Relaxed structures from a DFT study of interstitial H near the interface of SiO2 on the polar faces of 4H-SiC (model 3)

They can include metastable forms and reference structures, such as a clean host or a free molecule. Learned potentials proposed many of the starting structures, and made any amorphous part.

A periodic cell (C91H9O62Si119, charge -1), relaxed in r2SCAN:
281
Lattice="11.0972 0 0 -0.4268 11.089 0 -0.2774 0.1456 26.3739" pbc="T T T"
C 8.046 0.827 0.635
C 10.152 3.092 0.635
C 4.125 4.519 0.596
C 3.281 7.515 0.581
C 0.039 0.09 0.707
C 5.035 1.547 0.689
C 1.966 2.211 0.737
C 7.14 3.789 0.661
C 1.167 5.265 0.728
C 6.307 6.731 0.727
C 5.512 9.669 0.652
C 9.313 6.003 0.753
C 0.34 8.2 0.769
C 8.512 9.012 0.803
C 2.419 10.435 0.829
Si 9.796 1.351 1.166
Si 3.722 2.772 1.228
Si 6.747 2.048 1.296
Si 0.74 3.542 1.307
Si 8.861 4.286 1.291
Si 5.854 5.008 1.294
Si 2.872 5.772 1.261
Si 8.027 7.214 1.31
Si 5.024 7.966 1.303
Si 7.177 10.222 1.349
Si 4.196 10.904 1.276
Si -0.102 6.491 1.371
Si 2.029 8.683 1.371
Si 10.238 9.478 1.384
Si 1.62 0.566 1.603
C 9.793 1.513 3.057
C 6.733 2.043 3.187
C 3.726 2.774 3.155
C 0.773 3.542 3.205
C 8.861 4.271 3.189
C 5.849 4.987 3.183
C 2.891 5.752 3.171
C -0.103 6.476 3.249
C 7.999 7.163 3.166
C 5.025 7.948 3.196
C 10.242 9.412 3.227
C 7.1 10.184 3.184
C 4.166 10.904 3.193
H 9.548 0.493 3.336
C 2.052 8.682 3.257
C 1.614 0.565 3.396
Si 6.306 0.312 3.827
Si 8.441 2.562 3.8
Si 5.438 3.268 3.805
Si 2.471 4.029 3.809
Si 10.573 4.763 3.838
Si 7.572 5.48 3.8
Si 4.589 6.237 3.817
Si 3.761 9.17 3.848
Si 3.343 1.058 3.87
Si 0.342 1.845 3.871
Si 1.6 6.96 3.858
Si 9.658 7.73 3.886
Si 6.804 8.437 3.86
Si 0.769 9.899 3.925
Si 8.697 9.936 4.113
C 6.305 0.29 5.736
C 8.44 2.508 5.708
C 5.443 3.255 5.711
C 2.462 4.001 5.723
C 10.575 4.734 5.743
C 7.578 5.47 5.716
C 4.585 6.212 5.724
C 3.329 1.046 5.764
C 0.319 1.786 5.76
C 1.613 6.951 5.761
C 9.731 7.673 5.788
C 6.702 8.412 5.765
C 3.74 9.173 5.755
C 0.755 9.9 5.812
C 8.86 10.616 5.825
Si 9.711 1.274 6.349
Si 6.728 2.018 6.332
Si 8.865 4.241 6.337
Si 5.869 4.984 6.334
Si 1.607 0.551 6.386
Si 3.742 2.774 6.356
Si 0.756 3.511 6.368
Si 2.888 5.721 6.365
Si -0.089 6.453 6.388
Si 8.008 7.196 6.364
Si 5.005 7.928 6.374
Si 2.04 8.67 6.398
Si 10.151 9.389 6.444
Si 7.137 10.128 6.405
Si 4.173 10.892 6.371
C 9.716 1.275 8.247
C 6.723 2.016 8.226
C 3.734 2.769 8.247
C 8.872 4.243 8.232
C 5.864 4.982 8.232
C 1.603 0.551 8.292
C 0.762 3.507 8.268
C 2.882 5.719 8.266
C -0.084 6.464 8.29
C 8.012 7.194 8.259
C 5.001 7.927 8.274
C 2.034 8.671 8.3
C 10.151 9.407 8.33
C 7.144 10.133 8.287
C 4.161 10.888 8.264
Si 7.157 3.75 8.828
Si 10.988 0.055 8.927
Si 8.009 0.779 8.86
Si 5.005 1.533 8.864
Si 2.04 2.278 8.91
Si 10.146 2.996 8.865
Si 4.154 4.486 8.881
Si 1.182 5.23 8.912
Si 9.301 5.973 8.879
Si 6.305 6.708 8.868
Si 3.303 7.433 8.924
Si 8.441 8.906 8.927
Si 5.434 9.65 8.895
Si 2.455 10.399 8.911
Si 0.334 8.184 8.954
C 8.002 0.768 10.739
C 7.16 3.751 10.7
C 10.98 0.062 10.846
C 4.993 1.531 10.756
C 2.043 2.284 10.827
C 10.147 2.989 10.754
C 4.145 4.486 10.783
C 1.176 5.234 10.819
C 9.316 5.978 10.772
C 6.314 6.711 10.754
C 3.293 7.428 10.841
C 8.452 8.9 10.846
C 5.436 9.646 10.782
C 2.451 10.402 10.814
C 0.336 8.203 10.878
Si 6.72 2.019 11.284
Si 8.878 4.242 11.311
Si 5.873 4.981 11.309
Si 1.603 0.556 11.44
Si 9.665 1.29 11.427
Si 0.737 3.51 11.412
Si 8.021 7.154 11.44
Si 5.019 7.914 11.396
Si 7.15 10.135 11.391
Si 4.166 10.889 11.393
Si 3.759 2.776 11.463
Si 2.87 5.697 11.477
Si -0.088 6.472 11.467
Si 2.047 8.693 11.497
Si 10.147 9.434 11.518
C 6.713 1.998 13.098
C 8.903 4.254 13.138
C 5.854 4.987 13.13
C 1.604 0.589 13.329
C 0.707 3.517 13.298
C 5.025 7.882 13.275
C 7.137 10.112 13.27
C 4.186 10.885 13.281
C 9.611 1.3 13.358
C 2.863 5.677 13.444
C -0.064 6.486 13.393
C 8.025 7.11 13.374
C 2.079 8.723 13.439
C 3.789 2.783 13.452
C 10.152 9.461 13.489
Si 6.319 0.335 13.775
Si 0.237 1.795 13.847
Si 3.358 1.027 13.921
Si 8.281 2.654 13.864
Si 5.645 3.301 13.895
Si 10.511 4.758 13.89
Si 7.534 5.266 13.887
Si 4.631 6.14 13.868
Si 6.738 8.354 13.852
Si 2.386 3.915 14.046
Si 1.649 6.996 14.041
Si 9.714 7.683 14.024
Si 3.852 9.163 13.97
Si 8.775 10.663 14.004
Si 0.804 9.994 14.074
C 7.162 3.728 15.116
O 6.434 0.554 15.395
O 3.42 0.853 15.547
O 0.09 1.865 15.463
O 10.211 4.825 15.525
O 4.851 5.944 15.483
H 9.701 7.65 15.508
O 6.701 8.257 15.481
O 4.22 9.148 15.607
O 8.451 10.684 15.643
O 2.047 3.639 15.685
O 1.772 7.196 15.682
O 1.014 10.246 15.725
H 7.168 3.721 16.201
Si 1.012 2.648 16.528
Si 5.543 8.749 16.502
Si 7.1 11.107 16.457
Si 2.4 0.172 16.599
Si 10.512 4.882 17.109
Si 4.708 6.048 17.078
Si 1.864 6.755 17.235
O 1.703 1.448 17.348
O 6.293 9.955 17.29
O 7.896 1.211 17.464
O 0.001 3.428 17.524
O 0.589 5.871 17.514
O 3.176 5.868 17.501
O 5.204 7.536 17.517
O 5.514 4.863 17.799
O 2.734 10.538 17.814
O 9.32 5.494 18.027
O 1.833 7.857 18.42
Si 7.599 1.671 18.962
O 7.042 3.186 19.019
Si 5.728 4.108 19.21
Si 9.632 6.273 19.446
O 10.513 7.654 19.422
Si 2.588 10.538 19.427
O 4.47 3.177 19.63
O 6.523 0.686 19.688
Si 0.915 8.225 19.719
O 8.998 1.606 19.774
O 1.16 9.838 19.829
O 3.838 9.622 19.92
O 8.181 6.681 20.009
O 3.069 0.945 20.064
O 5.979 5.229 20.342
O 10.433 5.178 20.351
O 5.891 7.885 20.497
Si 3.848 2.187 20.767
Si 6.776 6.564 20.788
Si 4.784 8.937 21.041
O 1.362 7.637 21.169
Si 6.281 0.606 21.304
Si 9.059 1.695 21.383
O 5.029 1.551 21.677
O 2.92 3.058 21.752
O 9.41 3.198 21.813
Si 10.357 4.501 21.819
O 5.585 10.165 21.753
O 10.139 0.669 21.986
O 7.608 1.242 21.973
O 3.824 8.119 22.036
O 2.78 5.704 22.086
Si 2.469 7.283 22.305
O 0.691 4.138 22.446
O 7.106 6.402 22.364
Si 2.294 4.259 22.632
O 9.641 5.577 22.762
O 8.752 9.656 23.237
Si 8.257 6.018 23.427
Si 9.513 11.076 23.436
O 2.014 7.62 23.854
O -0.111 11.051 24.094
O 2.709 4.197 24.206
O 8.676 7.306 24.283
O 9.026 0.863 24.428
Si 8.063 8.768 24.409
O 7.77 4.929 24.482
O 6.456 8.641 24.494
O 7.132 2.454 24.631
O 5.28 4.162 24.593
O 5.962 11.122 24.638
O 4.063 6.423 24.737
O 3.967 9.127 24.656
Si 3.917 4.843 25.11
Si 3.169 7.757 25.055
Si 7.59 1.018 25.166
Si 6.757 3.897 25.188
Si 5.387 9.693 25.18
Si 0.842 0.414 25.549
O 1.392 1.985 25.684
O 8.543 9.47 25.769
O 1.759 10.561 25.771
H 9.93 3.343 25.918
H 4.76 1.671 25.964
H 0.836 5.417 26.003
H 9.107 6.157 26.042
H 6.022 6.873 26.007
H 0.076 8.335 26.046

A periodic cell (C91H9O62Si119, net moment 1 μB), relaxed in r2SCAN:
281
Lattice="11.0972 0 0 -0.4268 11.089 0 -0.2774 0.1456 26.3739" pbc="T T T"
C 7.965 0.771 0.596
C 4.105 4.498 0.587
C 3.248 7.483 0.575
C 5.477 9.637 0.644
C 0.005 0.052 0.727
C 4.995 1.52 0.668
C 1.938 2.184 0.739
C 10.103 3.002 0.697
C 7.114 3.758 0.653
C 1.135 5.219 0.727
C 6.295 6.706 0.742
C 9.281 5.962 0.779
C 0.312 8.169 0.782
C 8.489 8.98 0.801
C 2.385 10.408 0.825
Si 9.692 1.241 1.169
Si 3.7 2.754 1.215
Si 6.701 2.02 1.275
Si 0.702 3.494 1.309
Si 8.83 4.236 1.3
Si 5.833 4.979 1.286
Si 2.848 5.738 1.255
Si 8.013 7.2 1.328
Si 4.99 7.936 1.28
Si 7.139 10.173 1.335
Si 4.164 10.88 1.262
Si -0.122 6.451 1.359
Si 2.007 8.656 1.366
Si 10.209 9.444 1.391
Si 1.594 0.545 1.601
C 9.49 1.201 3.056
C 3.733 2.769 3.134
C 6.688 2.018 3.172
C 0.755 3.557 3.19
C 8.845 4.229 3.199
C 5.855 4.983 3.179
C 2.889 5.739 3.167
C -0.107 6.457 3.244
C 8.008 7.212 3.215
C 4.997 7.936 3.181
C 7.132 10.136 3.213
C 4.174 10.879 3.179
H 10.502 1.505 3.322
C 2.028 8.662 3.254
C 10.167 9.425 3.27
C 1.658 0.498 3.382
Si 6.292 0.288 3.827
Si 8.382 2.512 3.804
Si 5.426 3.259 3.797
Si 2.479 4.007 3.826
Si 7.571 5.472 3.823
Si 4.58 6.218 3.818
Si 6.705 8.419 3.83
Si 3.736 9.167 3.847
Si 8.834 10.612 3.841
Si 3.368 1.055 3.876
Si 10.555 4.733 3.852
Si 1.608 6.939 3.863
Si 9.719 7.693 3.868
Si 0.759 9.879 3.94
Si 0.923 1.985 4.133
C 6.308 0.292 5.726
C 8.444 2.509 5.707
C 5.448 3.256 5.705
C 2.475 4.018 5.741
C 7.582 5.474 5.723
C 4.594 6.22 5.72
C 6.725 8.428 5.73
C 3.743 9.172 5.748
C 8.875 10.649 5.737
C 3.346 1.04 5.772
C 0.363 1.801 5.85
C 10.579 4.736 5.752
C 1.614 6.953 5.76
C 9.722 7.695 5.761
C 0.764 9.905 5.817
Si 6.729 2.02 6.336
Si 8.868 4.241 6.346
Si 5.87 4.983 6.34
Si 1.643 0.538 6.445
Si 9.722 1.286 6.354
Si 3.749 2.776 6.367
Si 0.778 3.545 6.431
Si 2.898 5.734 6.38
Si -0.092 6.467 6.385
Si 8.01 7.199 6.36
Si 5.02 7.938 6.365
Si 2.046 8.67 6.406
Si 10.146 9.417 6.403
Si 7.162 10.149 6.358
Si 4.185 10.889 6.381
C 9.727 1.282 8.242
C 6.729 2.019 8.223
C 8.877 4.246 8.231
C 5.869 4.985 8.23
C 8.019 7.202 8.246
C 7.166 10.141 8.249
C 1.621 0.55 8.322
C 3.742 2.774 8.252
C 0.772 3.526 8.302
C 2.891 5.731 8.273
C -0.084 6.477 8.278
C 5.018 7.935 8.257
C 2.043 8.676 8.299
C 10.15 9.422 8.297
C 4.173 10.889 8.266
Si 7.161 3.753 8.832
Si 10.994 0.058 8.931
Si 8.018 0.783 8.855
Si 5.013 1.536 8.871
Si 2.053 2.286 8.931
Si 10.151 3.004 8.876
Si 4.16 4.492 8.89
Si 1.19 5.251 8.927
Si 9.305 5.979 8.879
Si 6.314 6.712 8.867
Si 3.316 7.442 8.927
Si 0.335 8.199 8.945
Si 8.449 8.915 8.916
Si 5.455 9.657 8.884
Si 2.472 10.397 8.929
C 8.009 0.771 10.731
C 7.166 3.755 10.697
C 6.322 6.715 10.747
C -0.11 0.067 10.842
C 5.001 1.535 10.757
C 2.052 2.291 10.836
C 10.152 2.993 10.756
C 4.151 4.491 10.785
C 1.182 5.248 10.823
C 9.322 5.984 10.766
C 3.305 7.436 10.838
C 8.46 8.906 10.832
C 5.45 9.65 10.771
C 2.463 10.405 10.82
C 0.341 8.213 10.868
Si 6.728 2.022 11.285
Si 8.883 4.247 11.312
Si 5.88 4.986 11.311
Si 1.612 0.56 11.445
Si 9.671 1.294 11.429
Si 0.744 3.519 11.418
Si 8.028 7.16 11.438
Si 5.03 7.921 11.396
Si 7.161 10.139 11.389
Si 4.179 10.892 11.396
Si 3.768 2.781 11.474
Si 2.879 5.705 11.483
Si -0.083 6.482 11.47
Si 2.055 8.698 11.5
Si 10.153 9.439 11.518
C 6.722 2.002 13.096
C 8.909 4.259 13.135
C 5.862 4.992 13.129
C 1.611 0.593 13.328
C 0.713 3.523 13.298
C 5.034 7.887 13.27
C 7.146 10.115 13.265
C 4.196 10.888 13.28
C 9.618 1.304 13.355
C 2.87 5.682 13.444
C -0.06 6.493 13.389
C 8.032 7.115 13.367
C 2.085 8.726 13.436
C 3.798 2.786 13.456
C 10.158 9.465 13.482
Si 6.328 0.338 13.775
Si 0.244 1.799 13.847
Si 3.366 1.028 13.924
Si 8.289 2.659 13.864
Si 5.654 3.305 13.896
Si 10.517 4.764 13.891
Si 7.542 5.271 13.887
Si 4.638 6.145 13.87
Si 6.745 8.358 13.85
Si 1.653 7 14.043
Si 9.719 7.689 14.023
Si 3.859 9.166 13.97
Si 8.782 10.666 14.003
Si 2.393 3.919 14.05
Si 0.81 9.997 14.073
C 7.17 3.733 15.115
O 6.445 0.556 15.392
O 3.425 0.846 15.548
O 0.094 1.867 15.46
O 10.211 4.828 15.521
O 4.857 5.946 15.482
H 9.704 7.657 15.506
O 6.707 8.257 15.477
O 4.227 9.147 15.604
O 8.459 10.683 15.639
O 2.051 3.641 15.685
O 1.768 7.199 15.681
O 1.012 10.247 15.72
H 7.176 3.727 16.2
Si 1.014 2.649 16.529
Si 5.55 8.748 16.501
Si 7.109 11.106 16.456
Si 2.399 0.169 16.599
Si 10.508 4.879 17.107
Si 4.709 6.049 17.079
Si 1.859 6.754 17.234
O 1.707 1.449 17.345
O 6.3 9.954 17.287
O 7.906 1.208 17.462
O -0.003 3.425 17.52
O 0.586 5.866 17.509
O 3.174 5.873 17.496
O 5.21 7.535 17.516
O 5.509 4.86 17.801
O 2.722 10.525 17.813
O 9.311 5.487 18.02
O 1.819 7.853 18.419
Si 7.595 1.664 18.959
O 7.03 3.175 19.015
Si 5.714 4.094 19.207
Si 9.614 6.259 19.443
O 10.494 7.64 19.422
Si 2.572 10.522 19.426
O 4.455 3.161 19.618
O 6.523 0.672 19.68
Si 0.896 8.214 19.715
O 8.991 1.607 19.779
O 1.143 9.826 19.833
O 3.822 9.605 19.919
O 8.163 6.661 20.011
O 3.054 0.929 20.063
O 10.411 5.159 20.347
O 5.963 5.205 20.352
O 5.868 7.858 20.509
Si 3.838 2.171 20.756
Si 6.759 6.541 20.791
Si 4.765 8.921 21.04
O 1.342 7.615 21.164
Si 6.269 0.589 21.293
Si 9.042 1.685 21.386
O 5.019 1.535 21.667
O 2.914 3.041 21.749
O 5.573 10.148 21.747
O 9.398 3.182 21.835
Si 10.346 4.485 21.815
O 10.114 0.647 21.992
O 7.593 1.224 21.976
O 3.799 8.116 22.045
O 2.777 5.689 22.085
Si 2.45 7.266 22.293
O 0.682 4.124 22.438
O 7.096 6.377 22.37
Si 2.284 4.243 22.619
O 9.642 5.569 22.765
O 8.721 9.619 23.24
Si 8.25 5.988 23.423
Si 9.473 11.045 23.43
O 1.983 7.588 23.849
O -0.158 11.015 24.106
O 2.692 4.18 24.202
O 8.647 7.267 24.308
O 8.98 0.818 24.433
Si 8.038 8.731 24.41
O 7.78 4.888 24.481
O 6.431 8.613 24.507
O 7.088 2.426 24.617
O 5.269 4.161 24.586
O 5.898 11.093 24.602
O 4.051 6.411 24.743
O 3.926 9.105 24.66
Si 3.135 7.73 25.04
Si 7.527 0.981 25.129
Si 3.899 4.829 25.096
Si 6.741 3.875 25.173
Si 5.35 9.666 25.161
Si 0.804 0.383 25.55
O 1.347 1.956 25.691
O 8.528 9.429 25.776
O 1.722 10.533 25.771
H 4.72 1.641 25.943
H 9.874 3.204 25.973
H 0.81 5.375 26.002
H 6.039 6.853 26.02
H 9.046 6.126 26.064
H 0.038 8.324 26.058

A periodic cell (C91H9O62Si119, net moment 1 μB), relaxed in r2SCAN:
281
Lattice="11.0972 0 0 -0.4268 11.089 0 -0.2774 0.1456 26.3739" pbc="T T T"
C 8.043 0.82 0.643
C 10.151 3.093 0.627
C 4.127 4.517 0.592
C 3.278 7.511 0.577
C 0.039 0.085 0.716
C 5.035 1.545 0.685
C 1.965 2.208 0.733
C 7.139 3.788 0.659
C 1.167 5.26 0.72
C 6.311 6.73 0.74
C 5.512 9.668 0.658
C 9.305 6.005 0.764
C 0.337 8.201 0.772
C 8.51 9.007 0.805
C 2.418 10.433 0.828
Si 9.796 1.353 1.153
Si 3.722 2.771 1.222
Si 6.744 2.048 1.291
Si 0.74 3.538 1.299
Si 8.856 4.283 1.285
Si 5.852 5.002 1.29
Si 2.874 5.767 1.252
Si 8.027 7.223 1.322
Si 5.015 7.962 1.289
Si 7.179 10.213 1.345
Si 4.194 10.904 1.271
Si -0.099 6.484 1.353
Si 2.031 8.681 1.365
Si 10.231 9.474 1.379
Si 1.623 0.566 1.6
C 9.794 1.528 3.051
C 6.734 2.034 3.183
C 3.726 2.772 3.152
C 0.772 3.537 3.199
C 8.858 4.279 3.187
C 5.856 4.988 3.181
C 2.89 5.747 3.165
C -0.089 6.461 3.236
C 8.007 7.207 3.2
C 5.001 7.941 3.187
C 10.219 9.393 3.247
C 7.109 10.154 3.207
C 4.17 10.901 3.19
H 9.53 0.499 3.286
C 2.042 8.68 3.253
C 1.611 0.556 3.393
Si 6.302 0.311 3.841
Si 8.433 2.571 3.803
Si 5.438 3.264 3.806
Si 2.471 4.024 3.81
Si 10.574 4.75 3.84
Si 7.572 5.488 3.814
Si 4.582 6.223 3.82
Si 6.719 8.415 3.846
Si 3.344 1.057 3.872
Si 0.348 1.844 3.874
Si 1.612 6.955 3.86
Si 9.716 7.678 3.874
Si 3.746 9.175 3.852
Si 0.769 9.897 3.937
Si 8.726 10.053 4.088
C 6.303 0.292 5.738
C 8.439 2.51 5.707
C 5.443 3.256 5.709
C 2.462 4.001 5.72
C 10.575 4.737 5.74
C 7.578 5.473 5.719
C 4.585 6.214 5.721
C 6.708 8.419 5.748
C 3.328 1.046 5.762
C 0.319 1.787 5.758
C 1.613 6.951 5.757
C 9.726 7.681 5.773
C 3.738 9.174 5.752
C 0.756 9.901 5.814
C 8.859 10.614 5.822
Si 6.726 2.022 6.339
Si 8.866 4.242 6.344
Si 5.867 4.984 6.341
Si 1.609 0.554 6.394
Si 9.713 1.282 6.356
Si 3.742 2.775 6.36
Si 0.757 3.513 6.373
Si 2.887 5.72 6.369
Si -0.089 6.455 6.388
Si 8.007 7.195 6.366
Si 5.004 7.93 6.374
Si 2.041 8.669 6.406
Si 10.157 9.389 6.449
Si 7.129 10.133 6.41
Si 4.169 10.894 6.378
C 9.715 1.274 8.243
C 6.723 2.017 8.225
C 3.734 2.77 8.245
C 8.872 4.244 8.23
C 5.863 4.983 8.23
C 1.603 0.552 8.291
C 0.761 3.508 8.266
C 2.882 5.72 8.264
C -0.087 6.468 8.282
C 8.013 7.198 8.253
C 5.005 7.929 8.265
C 2.034 8.671 8.299
C 10.149 9.408 8.325
C 7.146 10.133 8.282
C 4.16 10.889 8.263
Si 7.156 3.751 8.832
Si 10.988 0.056 8.931
Si 8.008 0.781 8.863
Si 5.004 1.534 8.869
Si 2.04 2.28 8.915
Si 10.146 2.997 8.868
Si 4.153 4.486 8.885
Si 1.181 5.232 8.913
Si 9.3 5.974 8.881
Si 6.306 6.708 8.871
Si 3.304 7.433 8.926
Si 8.44 8.907 8.932
Si 5.434 9.652 8.897
Si 2.455 10.4 8.916
Si 0.334 8.186 8.957
C 8.001 0.768 10.736
C 7.16 3.752 10.698
C 10.98 0.063 10.843
C 4.993 1.532 10.755
C 2.043 2.285 10.826
C 10.146 2.989 10.751
C 4.144 4.487 10.781
C 1.175 5.237 10.815
C 9.316 5.98 10.769
C 6.315 6.712 10.75
C 3.295 7.43 10.837
C 8.452 8.901 10.843
C 5.436 9.646 10.779
C 2.451 10.404 10.812
C 0.336 8.205 10.875
Si 6.72 2.02 11.286
Si 8.878 4.243 11.313
Si 5.872 4.982 11.311
Si 1.603 0.558 11.443
Si 9.664 1.291 11.43
Si 0.737 3.512 11.414
Si 8.021 7.154 11.444
Si 5.019 7.915 11.399
Si 7.15 10.136 11.394
Si 4.166 10.89 11.396
Si 3.759 2.777 11.468
Si 2.87 5.699 11.479
Si -0.088 6.473 11.47
Si 2.048 8.695 11.499
Si 10.147 9.435 11.522
C 6.713 1.999 13.097
C 8.903 4.255 13.136
C 5.854 4.988 13.128
C 1.604 0.591 13.327
C 0.706 3.519 13.296
C 5.025 7.883 13.273
C 7.137 10.112 13.269
C 4.187 10.886 13.28
C 9.611 1.301 13.357
C 2.863 5.678 13.44
C -0.064 6.487 13.391
C 8.025 7.111 13.372
C 2.079 8.724 13.435
C 3.789 2.784 13.45
C 10.153 9.462 13.486
Si 6.32 0.336 13.778
Si 0.237 1.797 13.848
Si 3.358 1.028 13.922
Si 8.281 2.655 13.865
Si 5.645 3.302 13.896
Si 10.51 4.759 13.892
Si 7.534 5.266 13.888
Si 4.63 6.141 13.87
Si 6.738 8.354 13.853
Si 2.386 3.916 14.046
Si 1.649 6.998 14.041
Si 9.714 7.684 14.025
Si 3.852 9.164 13.971
Si 8.775 10.663 14.006
Si 0.805 9.996 14.075
C 7.162 3.73 15.115
O 6.439 0.557 15.395
O 3.421 0.853 15.546
O 0.089 1.868 15.462
O 10.205 4.825 15.523
O 4.851 5.943 15.482
H 9.701 7.652 15.508
O 6.699 8.256 15.48
O 4.221 9.15 15.604
O 8.453 10.682 15.641
O 2.047 3.64 15.682
O 1.776 7.199 15.679
O 1.015 10.247 15.722
H 7.168 3.723 16.2
Si 1.011 2.65 16.529
Si 5.542 8.75 16.503
Si 7.103 11.107 16.459
Si 2.4 0.172 16.601
Si 10.508 4.884 17.108
Si 4.706 6.048 17.079
Si 1.863 6.756 17.234
O 1.703 1.449 17.346
O 6.294 9.955 17.289
O 7.904 1.209 17.465
O 0.001 3.432 17.522
O 0.583 5.878 17.504
O 3.172 5.864 17.497
O 5.2 7.537 17.516
O 5.515 4.865 17.801
O 2.734 10.537 17.814
O 9.317 5.494 18.027
O 1.834 7.856 18.418
Si 7.604 1.672 18.961
O 7.043 3.185 19.015
Si 5.729 4.107 19.209
Si 9.631 6.273 19.445
O 10.512 7.653 19.422
Si 2.589 10.536 19.427
O 4.471 3.176 19.628
O 6.533 0.685 19.69
Si 0.914 8.225 19.715
O 9.001 1.614 19.778
O 1.162 9.836 19.832
O 3.84 9.621 19.921
O 8.183 6.679 20.016
O 3.071 0.942 20.067
O 5.982 5.223 20.348
O 10.433 5.176 20.349
O 5.888 7.879 20.506
Si 3.853 2.185 20.764
Si 6.775 6.56 20.79
Si 4.785 8.938 21.042
O 1.362 7.631 21.166
Si 6.285 0.605 21.304
Si 9.058 1.701 21.385
O 5.034 1.55 21.678
O 2.926 3.055 21.756
O 9.411 3.201 21.826
Si 10.361 4.502 21.816
O 5.588 10.164 21.758
O 10.139 0.674 21.994
O 7.612 1.238 21.982
O 3.822 8.128 22.045
O 2.791 5.704 22.09
Si 2.47 7.283 22.296
O 0.695 4.141 22.446
O 7.107 6.398 22.37
Si 2.298 4.259 22.625
O 9.652 5.582 22.764
O 8.745 9.655 23.244
Si 8.264 6.014 23.422
Si 9.51 11.074 23.433
O 2.014 7.613 23.853
O -0.116 11.034 24.098
O 2.711 4.199 24.206
O 8.674 7.298 24.294
O 9.035 0.853 24.448
Si 8.062 8.76 24.409
O 7.787 4.924 24.487
O 6.456 8.635 24.509
O 7.136 2.449 24.641
O 5.287 4.164 24.591
O 5.962 11.12 24.644
O 4.075 6.426 24.746
O 3.963 9.13 24.668
Si 3.168 7.754 25.042
Si 3.921 4.843 25.099
Si 7.592 1.012 25.165
Si 6.763 3.898 25.18
Si 5.387 9.691 25.177
Si 0.841 0.405 25.544
O 1.386 1.978 25.685
O 8.545 9.459 25.777
O 1.759 10.556 25.773
H 9.926 3.347 25.91
H 4.761 1.669 25.96
H 0.84 5.408 25.995
H 6.045 6.873 26.019
H 0.068 8.347 26.048
H 9.073 6.172 26.05
